{"compound": "Mg8CuAu2", "space_group": "Immm", "method": "r2SCAN", "Cu 3d partial density of states at the Fermi level per eV per Cu atom": 0.048, "Au 5d partial density of states at the Fermi level per eV per Au atom": 0.028}
{"compound": "In1 Pt2 Zr1", "space_group": "P6₃/mmc", "method": "r2SCAN", "ε′(633 nm)": 9.6, "ε2 at 633 nm": 9.0}
{"compound": "I4 Na1 Te1", "space_group": "I-4m2", "method": "r2SCAN+rVV10", "ħω_p [eV]": 3.97, "r.m.s. Fermi speed [×10⁵ m/s]": 12.2, "ρ·λ [×10⁻¹⁶ Ω m²]": 37.9, "min. plasma freq. [eV]": 0.25, "largest principal plasma frequency [eV]": 4.86, "resistivity–mean free path product along the best axis [×10⁻¹⁶ Ω m²]": 25.3}
{"compound": "Mg6 Si3 Sr2", "space_group": "P-62m", "method": "r2SCAN", "nearest-neighbour bond length d(Mg–Si) [angstrom]": 2.64, "nearest-neighbour bond length d(Sr–Mg) [angstrom]": 3.42}
{"compound": "Mn1 Nb2 Rh3", "space_group": "Cmmm", "method": "r2SCAN", "d(log moment)/d(log volume)": 1.37, "inverse volume compressibility [GPa]": 204}
{"compound": "Al2 Ru1", "space_group": "I4/mmm", "method": "r2SCAN", "elastic stiffness C11 [GPa]": 330, "elastic stiffness C12 [GPa]": 113, "elastic stiffness C13 [GPa]": 119, "elastic stiffness C33 [GPa]": 302, "elastic stiffness C44 [GPa]": 184, "elastic stiffness C66 [GPa]": 147}
{"compound": "Ba1 Pd1 Pt1", "space_group": "Imma", "method": "r2SCAN", "rigidity modulus [GPa]": 33.9, "modulus of elasticity [GPa]": 91.2, "Poisson's ratio": 0.34, "density [g cm⁻³]": 11.4, "inverse volume compressibility [GPa]": 97.9, "universal anisotropic index": 0.29}
{"compound": "Bi4 In1 Se7", "space_group": "P-3m1", "method": "r2SCAN+rVV10", "mean Bader charge on bismuth atoms [e]": 1.07, "mean Bader charge on indium atoms [e]": 0.98, "mean Bader charge on selenium atoms [e]": -0.75}
{"compound": "Nb3 Ta4 W1", "space_group": "P4/mmm", "method": "r2SCAN", "remark": "metallic, and in good metals electrons carry most of the heat", "carrier thermal conductivity at 300 K according to the Wiedemann–Franz law [W/(m K)]": 43, "K/μ": 3.85, "longitudinal sound velocity [km/s]": 4.43, "shear-wave speed cs [km/s]": 1.94, "vm [km/s]": 2.19, "Debye temperature TD [K]": 251, "κph,min [W/(m K)]": 0.68}
{"compound": "BaPdP2O7", "space_group": "Pnma", "method": "r2SCAN", "bulk modulus B [GPa]": 34}
{"compound": "Cl5 Na1 Rb2 Sr1", "space_group": "Cmc2₁", "method": "r2SCAN+rVV10 shifted to the HSE06 gap", "long-wavelength limit of the optical refractive index n∞": 1.60, "ion-clamped dielectric constant": 2.56, "refractive index at 589 nm": 1.62, "Δn (long-wavelength limit)": 0.012, "birefringence at 589 nm": 0.013, "Abbe coefficient": 49}
{"compound": "Ag1 Al2 Ga9", "space_group": "C2/m", "method": "r2SCAN", "R at λ = 450 nm [%]": 84, "R at λ = 550 nm [%]": 83, "R at λ = 633 nm [%]": 81, "R at λ = 650 nm [%]": 81}
{"compound": "Co3Cr4(PO4)6", "space_group": "P-1", "method": "r2SCAN+U", "K/μ": 1.99, "longitudinal sound velocity [km/s]": 7.82, "shear-wave speed cs [km/s]": 4.29, "vm [km/s]": 4.78, "Debye temperature TD [K]": 644, "κph,min [W/(m K)]": 1.9}
{"compound": "KLiNpSe3", "space_group": "P21/m", "method": "r2SCAN+rVV10 shifted to the HSE06 gap", "long-wavelength limit of the optical refractive index n∞": 2.27, "ion-clamped dielectric constant": 5.15, "refractive index at 589 nm": 2.46, "Δn (long-wavelength limit)": 0.215, "birefringence at 589 nm": 0.327, "photon energy hν at the 1 per micron onset of direct absorption [eV]": 2.49}
{"compound": "Br2 F4 Mo1 Rb2", "space_group": "I4/mmm", "method": "HSE06", "highest Mo on-site moment magnitude within atom-centered spheres [Bohr magnetons]": 1.06}
{"compound": "Mg1 Np1 S5 Sr2", "space_group": "Cmc2₁", "method": "HSE06", "calculated Eg [eV]": 2.5}
{"compound": "Ag5 As1", "space_group": "Cmmm", "method": "r2SCAN", "remark": "metallic, and in good metals electrons carry most of the heat", "K/μ": 3.99, "longitudinal sound velocity [km/s]": 3.70, "shear-wave speed cs [km/s]": 1.60, "vm [km/s]": 1.81, "Debye temperature TD [K]": 208, "κph,min [W/(m K)]": 0.57}
{"compound": "Bi4 Mn1 Te7", "space_group": "C2/m", "method": "r2SCAN+rVV10", "CBM effective mass [m₀]": 0.21}
{"compound": "Gd2 Pd6 Si1", "space_group": "R-3m", "method": "r2SCAN", "Gd magnetic moment [Bohr magnetons]": 7.04}
{"compound": "IrPdPt", "space_group": "P3m1", "method": "r2SCAN", "density of states at the Fermi energy [per eV per atom]": 1.52}
{"compound": "MgHf2TiN4", "space_group": "Imma", "method": "r2SCAN", "density of states at the Fermi energy [per eV per atom]": 0.27}
{"compound": "Mn1 S6 Ti1 Zr2", "space_group": "R3", "method": "r2SCAN", "elastic stiffness C11 [GPa]": 124, "elastic stiffness C12 [GPa]": 52.0, "elastic stiffness C13 [GPa]": 61.8, "elastic stiffness C33 [GPa]": 137, "elastic stiffness C44 [GPa]": 39.5, "elastic stiffness C14 [GPa]": -7.5}
{"compound": "Ca2 Ga7 Rh1", "space_group": "P-4m2", "method": "r2SCAN", "R at λ = 450 nm [%]": 61, "R at λ = 550 nm [%]": 58, "R at λ = 633 nm [%]": 61, "R at λ = 650 nm [%]": 60}
{"compound": "Fr1 I2 K1", "space_group": "R-3m", "method": "r2SCAN+rVV10", "electric field gradient Vzz at Fr [×10²¹ V/m²]": -9.82, "electric field gradient asymmetry η at the francium nucleus": 0.00, "electric field gradient Vzz at K [×10²¹ V/m²]": 0.44, "electric field gradient asymmetry η at the potassium nucleus": 0.00, "size of the K NMR quadrupolar coupling CQ [MHz]": 0.635, "highest K NQR frequency [MHz]": 0.318}
{"compound": "Cr2 S4 V1", "space_group": "Cm", "method": "r2SCAN", "enthalpy of formation [eV atom⁻¹]": -1.1}
{"compound": "Ba6 I3 P1 S2", "space_group": "C2/m", "method": "r2SCAN+rVV10", "mean Bader charge on barium atoms [e]": 1.30, "mean Bader charge on phosphorus atoms [e]": -1.99, "mean Bader charge on sulfur atoms [e]": -1.56, "mean Bader charge on iodine atoms [e]": -0.89}
{"compound": "Hf1 Rh1 Si2", "space_group": "Pnma", "method": "r2SCAN", "cell volume per atom [Å^3/atom]": 15}
{"compound": "Ag1 Al2 Au2 Sc1", "space_group": "P-3m1", "method": "r2SCAN", "R at λ = 450 nm [%]": 49, "R at λ = 550 nm [%]": 56, "R at λ = 633 nm [%]": 58, "R at λ = 650 nm [%]": 58}
{"compound": "Ag1 Ca1 Se3 Y1", "space_group": "C2/m", "method": "r2SCAN", "n(Ag 4d) per atom summed over filled states": 9.8, "band center ε_4d − E_VBM of occupied Ag states [eV]": -3.90, "n(Y 4d) per atom summed over filled states": 1.8, "n(Se 4p) per atom summed over filled states": 5.0, "band center ε_4p − E_VBM of occupied Se states [eV]": -2.71}
{"compound": "YAgGa5", "space_group": "P4/mmm", "method": "r2SCAN", "ħω_p (intraband, unscreened) [eV]": 6.36, "unscreened plasma energy (minimum over polarisation directions) [eV]": 5.17, "position of the lowest plasmon resonance [eV]": 13.74, "−ε′/ε″ (633 nm)": 0.43, "opaque-surface solar absorptance α_sol [%]": 27, "light transmittance τv of a 10 nm layer [%]": 16}
{"compound": "B1 Cs1 O8 P2 Zn1", "space_group": "P-1", "method": "r2SCAN", "CBM effective mass [m₀]": 0.57}
{"compound": "B2 Cr1 O4", "space_group": "C2/c", "method": "r2SCAN+U", "electron DOS effective mass [m₀]": 2.3, "NC (300 K) [per cm³]": 8.6e+19, "separation between the lowest conduction band and the next one of the same spin [eV]": 2.15, "effective hole mass [m₀]": 6.8, "hole DOS effective mass [m₀]": 11, "effective density of states for holes at T = 300 K [per cm³]": 9.1e+20}